Calculated properties

r2SCAN predicts that Ga<sub>2</sub>La<sub>6</sub>Pt in P-62m has a L* value of 82, an a* coordinate in CIELAB color space of -1, a CIELAB b* of 3 and a C* (CIELAB color) of 3.
r2SCAN predicts that TiRuRhIr in Pmmm has a L* value of 84, an a* coordinate in CIELAB color space of -1, a CIELAB b* of -3 and a C* (CIELAB color) of 4.
r2SCAN gives ScPt2Zn2Ga2 in R-3m a L* value of 77, an a* coordinate in CIELAB color space of -1, a CIELAB b* of 2 and a C* (CIELAB color) of 2.
r2SCAN gives AuIn<sub>5</sub>La in P4/mmm a L* value of 86, an a* coordinate in CIELAB color space of 3, a CIELAB b* of 2 and a C* (CIELAB color) of 3.
r2SCAN gives Sn<sub>3</sub>Zr<sub>5</sub> in P6<sub>3</sub>/mcm a L* value of 77, an a* coordinate in CIELAB color space of -2, a CIELAB b* of 7 and a C* (CIELAB color) of 7.
r2SCAN predicts that Ag<sub>3</sub>AuMg in Cmcm has a L* value of 95, an a* coordinate in CIELAB color space of -4, a CIELAB b* of 16 and a C* (CIELAB color) of 16.
r2SCAN gives Ga<sub>2</sub>MgRh<sub>3</sub> in P4/mmm a L* value of 76, an a* coordinate in CIELAB color space of 0.00, a CIELAB b* of 1 and a C* (CIELAB color) of 1.
r2SCAN predicts that Au<sub>4</sub>Ba<sub>3</sub>Cu<sub>2</sub> in C2/m has a L* value of 73, an a* coordinate in CIELAB color space of 4, a CIELAB b* of 5 and a C* (CIELAB color) of 7.
r2SCAN gives Cr<sub>5</sub>Rh in Cmmm a L* value of 77, an a* coordinate in CIELAB color space of 2, a CIELAB b* of 2 and a C* (CIELAB color) of 3.
r2SCAN predicts that Ni8Al2Si in C2/m has a L* value of 81, an a* coordinate in CIELAB color space of 0.00, a CIELAB b* of 6 and a C* (CIELAB color) of 6.
r2SCAN predicts that BaInGa3 in I4mm has a L* value of 81, an a* coordinate in CIELAB color space of 1, a CIELAB b* of -3 and a C* (CIELAB color) of 3.
r2SCAN gives Ga<sub>5</sub>Ir<sub>4</sub>Ni in P4/mmm a L* value of 73, an a* coordinate in CIELAB color space of 3, a CIELAB b* of 3 and a C* (CIELAB color) of 4.
r2SCAN predicts that Mn<sub>4</sub>RuTi<sub>5</sub> in P4/mmm has a L* value of 75, an a* coordinate in CIELAB color space of 1, a CIELAB b* of 0.00 and a C* (CIELAB color) of 1.
r2SCAN gives Al<sub>4</sub>NiPd<sub>3</sub>Y<sub>2</sub> in P-4m2 a L* value of 82, an a* coordinate in CIELAB color space of -1, a CIELAB b* of 14 and a C* (CIELAB color) of 14.
r2SCAN gives Hf<sub>2</sub>Rh<sub>4</sub>ScZn in R-3m a L* value of 69, an a* coordinate in CIELAB color space of 2, a CIELAB b* of 2 and a C* (CIELAB color) of 3.
r2SCAN gives Ca<sub>2</sub>GaPd<sub>4</sub>Sn<sub>3</sub> in P-4m2 a L* value of 87, an a* coordinate in CIELAB color space of -3, a CIELAB b* of 17 and a C* (CIELAB color) of 18.
r2SCAN predicts that Pd<sub>7</sub>Sn<sub>2</sub>Zr in I4/mmm has a L* value of 84, an a* coordinate in CIELAB color space of -1, a CIELAB b* of 3 and a C* (CIELAB color) of 3.
r2SCAN gives Y6Ru5Cu in Immm a L* value of 74, an a* coordinate in CIELAB color space of 3, a CIELAB b* of 8 and a C* (CIELAB color) of 9.
r2SCAN predicts that CaGe<sub>2</sub>Rh<sub>2</sub>Sr in P4mm has a L* value of 75, an a* coordinate in CIELAB color space of -1, a CIELAB b* of 13 and a C* (CIELAB color) of 13.
r2SCAN predicts that Ca<sub>2</sub>Ga<sub>3</sub>Pt<sub>4</sub>Sc in P-4m2 has a L* value of 78, an a* coordinate in CIELAB color space of 3, a CIELAB b* of 6 and a C* (CIELAB color) of 6.
r2SCAN predicts that AlPd<sub>6</sub>Se<sub>2</sub> in I4mm has a L* value of 84, an a* coordinate in CIELAB color space of 0.00, a CIELAB b* of 4 and a C* (CIELAB color) of 4.
r2SCAN+rVV10 gives Ag<sub>2</sub>Br<sub>9</sub>PdRb<sub>3</sub> in P-3m1 a L* value of 58, an a* coordinate in CIELAB color space of 8, a CIELAB b* of 37 and a C* (CIELAB color) of 38.
r2SCAN gives Ta2ReBe2 in P4/mbm a L* value of 78, an a* coordinate in CIELAB color space of 0.00, a CIELAB b* of 2 and a C* (CIELAB color) of 2.
r2SCAN+rVV10 gives NbS<sub>4</sub>Ti in P2/m a L* value of 67, an a* coordinate in CIELAB color space of 0.00, a CIELAB b* of 23 and a C* (CIELAB color) of 23.